Calculated properties

| Compound | Space group | System | Method | Result |
|---|---|---|---|---|
| ordered SmOBr₀.₂₅Cl₀.₇₅ | P4mm | - | DFT-PBE | density 6.25 g/cm³; energy above competing phases 13 meV/atom |
| BaLa₂Te₄ | I4̄2d | spin-restricted | r²SCAN+rVV10 | density 6.40 g/cm³; cohesive energy 4.92 eV/atom |